Simulation summary

Compound & Symmetry & System & Functional & Remark & Result \\
\hline
CoZr$_2$Hf & Cmc2$_1$, no. 36 & - & SevenNet-l3i5 (machine-learned potential) & - & polycrystalline shear modulus in the Voigt-Reuss-Hill approximation 20.81 GPa; aggregate Young's modulus Y (VRH) 58.54 GPa; maximum zone-centre phonon frequency ω$_{max}$ of the modelled cell 172.6 cm⁻¹; energy relative to the composition-weighted average of Zr$_3$Co and Hf$_3$Co in their Cmcm forms -0.292 meV per atom; Voigt-Reuss-Hill Poisson ratio ν$_{VRH}$ 0.407; polycrystalline longitudinal sound velocity 3.875 km/s \\
InGa5PAs5 & Cm & - & TPSS & - & average electron effective mass 0.04 m0 \\
RuZrP & P31m, no. 157 & Sb$_\text{P}$ center (next to 3 Ru and 6 Zr), 1 in 9 & optB88-vdW & doubtful: the average over energy may be far from the value at the Fermi level itself, and can even change the other way & average DOS within approximately ±0.4 eV of the Fermi level 0.514 states/eV per atom \\
Rh$_3$W & P6$_3$/mmc, no. 194 & Pd$_\text{Rh}$ center, 1 in 18 & HSE & doubtful: the average over energy may be far from the value at the Fermi level itself, and can even change the other way & average DOS within approximately ±0.4 eV of the Fermi level 0.535 states/eV per atom \\
TlBO$_3$ & R-3c, no. 167 & - & r²SCAN & - & crystallographic density D$_x$ 7.561 g/cm3; nearest-neighbor distance averaged over all atoms 1.555 Å; lattice constant a 4.981 Å; unit-cell edge length c 16.14 Å; average bond length from Tl to its 6 closest atoms 2.261 Å \\
ZrCs$_2$Cl$_4$Br$_2$ & C2/m, no. 12 & (110) surface plane, 12.7 Å film & GGA-PBEsol & - & E$_{vac}$ − E$_{VBM}$ 6.02 eV \\
In8SeS7 & R3m & - & MACE-MPA-0+D3(BJ) (machine-learned potential) & - & polycrystalline shear modulus in the Voigt-Reuss-Hill approximation 22.19 GPa; aggregate Young's modulus Y (VRH) 55.52 GPa; maximum zone-centre phonon frequency ω$_{max}$ of the modelled cell 312.2 cm⁻¹; energy relative to the composition-weighted average of InS and InSe in their R-3m forms 2.487 meV per atom; Voigt-Reuss-Hill Poisson ratio ν$_{VRH}$ 0.251 \\
SnAg$_4$Au & - & (010)-oriented film, about 9 Å thick (on the ordered crystal's own axes), with Ga for the outermost Sn & HSEsol & - & electron work function 4.10 eV \\
Ru$_2$LaSb$_2$ & - & (101)-oriented film, about 8 Å thick (on the ordered crystal's own axes), with P for the outermost Sb & GGA-PBEsol & - & nearest-neighbor distance averaged over all atoms 2.419 Å; z$_{max}$ − z$_{min}$ of the atomic positions 6.445 Å; nearest-neighbor distance between a substituted site and the rest of the film 2.266 Å \\
Sn$_8$InCuAu$_6$ & P-3m1, no. 164 & neutral V$_\text{Au}$ center (next to 1 Au and 6 Sn), 48-atom cell & GGA-PBEsol & - & average DOS within approximately ±0.4 eV of the Fermi level 0.388 states/eV per atom \\
Fe7Co & P-6m2 & - & GGA-PBEsol & - & c$_{33}$ 655.4 GPa; c$_{44}$ 172.8 GPa; Voigt-Reuss-Hill Poisson ratio ν$_{VRH}$ 0.247; polycrystalline longitudinal sound velocity 7.819 km/s; polycrystalline shear wave velocity 4.532 km/s; elastic-constant Debye temperature T$_D$ 699.3 K \\
Li2AgVS3Se & Cm & - & DFT-LDA & - & average electron effective mass 2.31 m0 \\